Computed values

Calculations on tetragonal ThRu2Ge2 (I4/mmm) (ε_[110] = -0.8%, uniaxial) with DFT-r2SCAN yield a theoretical band gap of 0.0 eV.
Calculations on trigonal Sn4S3Se4Te (P3m1) (keeping the W4S3Se4Te lattice) with DFT (LDA) yield a theoretical band gap of 0.0 eV.
In experiments on unstrained ThRu2 (Fd-3m), the band gap is 0 eV (a metal, no gap). Calculations on MgCu2-type ThRu2 (biaxial ε∥ = +2%, (001) plane) with DFT-r2SCAN yield a theoretical band gap of 0.0 eV.
Calculations on cubic MgCdAl4O8 (F-43m) with HSE06@PBE yield a theoretical band gap of 5.1 eV.
With HSE06@PBE, we obtain for orthorhombic Al4P2AsSb (Pmm2) a theoretical band gap of 1.1 eV.
With PW91, we obtain for trigonal GaAlN2 (P3m1) (+1.5% uniaxial deformation along [1-100], cell otherwise fixed) a theoretical band gap of 2.8 eV.
With DFT (LDA), we obtain for TaNbO5 (Pm) (+2% biaxial strain in the (010) plane, other dimensions held) a theoretical band gap of 1.8 eV.
With HSEsol, we obtain for orthorhombic Ba3ZrTi2O9 (Pmm2) (P = 5 GPa) a theoretical band gap of 3.6 eV.
Experimentally, SiO2 (P3221) has a band gap of 9.0 eV (quartz, approximate). With PBEsol+D3, we obtain for α-quartz SiO2 (P3221) a theoretical band gap of 5.6 eV.
With PBE0@PBE, we obtain for trigonal Ga2SeS (P3m1) (ordering with P3m1 symmetry, 33% of pairs unlike) a theoretical band gap of 2.5 eV.
With DFT-HSE06, we obtain for an isolated sheet of BiAs3Se2Te4 a theoretical band gap of 1.0 eV.
Calculations on monoclinic PdAg2Cu3Sn2 (Pm) (strained +1.5% in shear between [010] and [001]) with LDA (VWN) yield a theoretical band gap of 0.0 eV.